## InZnAuSc (110) surface (space group F4̄3m, #216), 7.0 Å slab
r²SCAN+SOC results
remark: doubtful: it includes the strain energy of another functional's geometry
surface energy: 0.98 J m⁻²

## Nb₃S₄ (space group P6₃/m, #176), Li at the Nb position, substituted fraction x = 1/12
HSE results
substitution energy: 0.59 eV